DFT results

compound, functional, remark, thermochemical threshold E_th(0 K) [eV]
dipolar dissociation (DD) channel e⁻ + RhOF2 → O⁻ + [RhF2]⁺ + e⁻ (gas phase), r²SCAN-D4//ωB97X-D3(BJ), not checked against measurements, 12.80